First-principles data

atomic N adsorbed on bare α-quartz SiO2(0001), closed by siloxane bridges, at an adsorbate coverage of 0.70 per square nanometre / r²SCAN+rVV10 (remark: at best metastable, as a reacted form is lower in r2SCAN+rVV10) / shortest non-bonded adsorbate N to surface O distance 3.22 Å